CuAu3Te2 [R-3m, no. 166] | r²SCAN+rVV10 | average volume per atom: 26.8 Å3/atom
NaCeTi2O6 [Pmn21, no. 31] | r²SCAN+U | average volume per atom: 11.4 Å3/atom
LiAgBa2Br6 [P21/c, no. 14] | r²SCAN+rVV10 | average volume per atom: 29.6 Å3/atom
NaZnO [C2/m, no. 12] | DFT (r2SCAN) | average volume per atom: 17.5 Å3/atom
TiNbN [P3m1, no. 156] | DFT (r2SCAN) | average volume per atom: 12.9 Å3/atom
Al2Te5 [Cmc21] | r²SCAN+rVV10 | average volume per atom: 32.9 Å3/atom
LaYRh4Sn2 [P-6m2] | DFT (r2SCAN) | average volume per atom: 20.2 Å3/atom
K3Bi2ScSe6 [C2/m, no. 12] | r²SCAN+rVV10 | average volume per atom: 28.6 Å3/atom